Computed values

α-In$_2$Se$_3$-type monolayer Al$_2$Se$_2$Te (Se-Al-Te-Al-Se, bottom to top), relaxed from a polar start, fourfold metal below and sixfold above
functional: DFT (LDA)
remark: not checked against measurements; another form is lower than the polar one
in-plane lattice parameter a: 3.800 Å
vertical centre-to-centre distance between the highest and lowest atoms: 6.54 Å
z$_X$,mid − (z$_{M1}$ + z$_{M2}$)/2: 0.388 Å
out-of-plane 2D polarisation (positive upwards): -13.77 pC/m
vacuum-to-vacuum electrostatic potential step (top minus bottom): -1.555 V

6-layer stack of BN in Ab Bc Ca Ab Ca Ab stacking, sites lettered from the bottom, anions in capitals
functional: DFT (LDA)
remark: not checked against measurements
a (fixed at the monolayer value): 2.489 Å
electrostatic potential of the top vacuum region relative to the bottom one: 446.4 mV
out-of-plane 2D polarisation (positive upwards): 3.953 pC/m

a parallel bilayer of CdI2-type ZnBr2 on ZrS2 sliding from AbC AbC to AbC BcA stacking, sites lettered from the bottom, anions in capitals, strained to a common lattice
functional: r2SCAN+rVV10
remark: not checked against measurements
in-plane lattice parameter a: 3.695 Å
equibiaxial strain in the ZrS$_2$ layer: 0.49 %
biaxial strain of the CdI2-type ZnBr2 layer: -0.79 %
change in the electrostatic potential discontinuity, top-side minus bottom-side vacuum: -29.8 mV
switchable P_2D (half the absolute change in vertical dipole per area): 0.132 pC/m
interlayer binding energy (AbC AbC stacking): 14.66 meV/Å²

4-layer GaSe with AbbA CaaC AbbA BaaB stacking, sites lettered from the bottom, anions in capitals
functional: r2SCAN+rVV10
a (fixed at the monolayer value): 3.751 Å